DFT results

| compound | symmetry | system | method | result | experiment |
|---|---|---|---|---|---|
| Cu2CdSiS4 | I-42m, tetragonal | temperature: 600, doping: 21 | r2SCAN with spin-orbit coupling | peak power factor with electrons at 600 K for 10 fs 5.1 μW/(cm K²); peak power factor with electrons at 600 K for 10 fs along the best axis 5.6 μW/(cm K²); conductivity mass with 10²¹ holes per cm³ at 600 K 1.93 mₑ; peak power factor with holes at 600 K for 10 fs 59.4 μW/(cm K²); peak power factor with holes at 600 K for 10 fs along the best axis 71.3 μW/(cm K²) | - |
| Mg2SiO4 | Fd-3m | temperature: 300 | r²SCAN | lattice thermal conductivity along c at 300 K by the Boltzmann equation in r2SCAN 33.34 W/(m K); rise in the lattice thermal conductivity in r2SCAN at 300 K with one isotope of each element 3.8 % | Mg2SiO4 (forsterite, Pnma): thermal conductivity 3.3 W/(m K) (ceramic) |
| LiSr2Ac3Al2Ta2O15 | R-3c | - | r2SCAN with the gap of HSE06, with independent particles | highest principal long-wave refractive index 2.02; energy of the single oscillator that stands for its dispersion 10.3 eV | - |
| KHg2AlTe4 | P3121, trigonal | (0001) facet | r²SCAN | ionization potential 4.80 eV | - |
| SrCa3Al2Ge2O12 | Pm, monoclinic | - | r2SCAN+rVV10 | volume 10.4 Å³/atom | - |
| ordered Cd0.5Zn0.5Se | P-4m2, tetragonal | - | r²SCAN | shear modulus 21 GPa; Young's modulus 56 GPa | - |
| CsGaTe2 | C2/c | - | r2SCAN+rVV10 | magnetic moment 0.00 μB/atom | - |
| Gd3NbO7 | Ama2, orthorhombic | - | r²SCAN | computed band gap 3.24 eV | - |
| TmMg7Pd8Sn8 | F-43m, cubic | - | r²SCAN | least plasma energy over polarisations 5.04 eV; ratio of the second-greatest to the greatest of the three principal plasma energies 1; share of sunlight that a flat surface absorbs 25 %; transmittance of daylight through a film 10 nm thick 68 %; plasmonic quality −ε1/ε2 at 633 nm 3.13; reflectance at 633 nm 85 % | - |
| Ba2AuBi | Fm-3m, cubic | - | r2SCAN+rVV10 | density 7.97 g/cm³; energy above competing phases 24 meV/atom; cohesive energy 3.73 eV/atom | - |
| PbGa2O4 | Pnma, orthorhombic | - | GGA-PBEsol | magnetic moment 0.00 μB/atom | - |
| YPaO4 | P4/mmm | - | HSE | computed least direct gap 4.40 eV; density 8.37 g/cm³; energy above competing phases -148 meV/atom | - |